Calculated properties

Within SevenNet-0 (machine-learned potential), CoCs$_2$H$_4$ (space group I4/mmm, #139) is found to have a lowest Γ-point phonon frequency excluding acoustic modes (imaginary reported as negative) of -443.4 cm^-1.
Pd$_7$Co (space group Fm-3m, #225) was studied in PET-OMat-S (machine-learned potential), where its lowest Γ-point phonon frequency excluding acoustic modes (imaginary reported as negative) equals 66.09 cm^-1.
Ru2RhNiAl4 (space group P4mm) was studied in GGA-PBEsol, where its lowest Γ-point phonon frequency excluding acoustic modes (imaginary reported as negative) equals 98.38 cm^-1.
Within r²SCAN, PdRbCsSi$_2$ (space group P3m1, #156) is found to have a lowest Γ-point phonon frequency excluding acoustic modes (imaginary reported as negative) of 19.14 cm^-1.
Within GGA-PBEsol, CuCo$_2$Hf$_2$ (space group P4/mbm, #127) is found to have a lowest Γ-point phonon frequency excluding acoustic modes (imaginary reported as negative) of -66.25 cm^-1.
Within MACE-MPA-0 (machine-learned potential), HgAg$_2$SbTe$_4$ (space group I-42m, #121) is found to have a lowest Γ-point phonon frequency excluding acoustic modes (imaginary reported as negative) of 27.21 cm^-1.
Within PET-MAD-S 1.6 (machine-learned potential), Mg2Sc2Hf (space group I4/mmm) is found to have a lowest Γ-point phonon frequency excluding acoustic modes (imaginary reported as negative) of 93.84 cm^-1.
Mn$_4$V$_2$GeSi (space group P4/mmm, #123) was studied in r²SCAN, where its lowest Γ-point phonon frequency excluding acoustic modes (imaginary reported as negative) equals 182.6 cm^-1.